DFT results

Crystal	Symmetry	Case	Theory	Remark	ω_max(Γ) [cm^-1]
RuSi4P4	P1	-	r2SCAN	without LO-TO splitting	524
Au2CuNb3Zn6	No. 65	uniaxial [010] strain of -3.6%, laterally clamped	CHGNet 0.3.0 (machine-learned potential)	without LO-TO splitting	205
Z-phase CrNNb	-	uniaxial strain ∥ [001]: -1%	PBEsol	without LO-TO splitting	605
IrPt4	No. 87	uniaxial strain ∥ [110]: -2%	r2SCAN	without LO-TO splitting	183
CoCuTi	No. 63	-	r2SCAN	without LO-TO splitting	310
CuGe2PdSr	No. 119	-	LDA	without LO-TO splitting	227
CoGeTa	No. 129	uniaxial strain ∥ [001]: +1.5%	SevenNet-l3i5 (machine-learned potential)	without LO-TO splitting	281
Se5SnZn4	No. 44	-	PBEsol	without LO-TO splitting	225
Ba3HfO9SnZr	No. 156	-	PBEsol	without LO-TO splitting	786
AsGa4P2Sb	No. 156	uniaxial strain ∥ [1-100]: +2%	PBEsol	without LO-TO splitting	357
Y2GaAlC	P4/mmm	-	PET-OMat-S (machine-learned potential)	without LO-TO splitting	806
AlSe4W	No. 12	-	PBEsol	without LO-TO splitting	344
CoGaNi2	No. 123	-	r2SCAN	without LO-TO splitting	281
CdP4STl4	No. 160	-	PET-OMAD-S (machine-learned potential)	without LO-TO splitting	318
B2PAs	P-4m2	at 4 GPa	SOGGA11	without LO-TO splitting	770
TlBiSTe	R3m	-	PET-OMAD-S (machine-learned potential)	without LO-TO splitting	180